DFT results

According to SevenNet-0 (machine-learned potential), the (100) surface of Nb3Rh7 (C2/m) (13.7 Å film) has a surface formation energy of 2.1 J/m². At the PET-OMat-S (machine-learned potential) level, a (100)-oriented surface of ordered In0.25Ga0.75 (No. 139) (6.1 Å film) shows a surface formation energy of 0.4 J/m².